bare monoclinic-phase ZrO2 (001) substrate, surface Zr atom (bonded to 4 O, and to O of the adsorbate; 0.8 Å below the adsorbate-free surface's top heavy atom) beside reacted EtOH (split into C2H5O (on Zr) and H (on O)), coverage 0.93 per nm² by PBEsol ΔSCF on r2SCAN+rVV10 geometries (remark: its lab check passed, but had no case like this; the surface is metastable, as it has a lower form; its calibration, in a metal, may not carry over; other products may be lower; less sure for a transition metal in a compound) => core-level Zr 3d5/2 binding energy (from the vacuum level of the adsorbate-free surface, calibrated to one measured line) 186.58 eV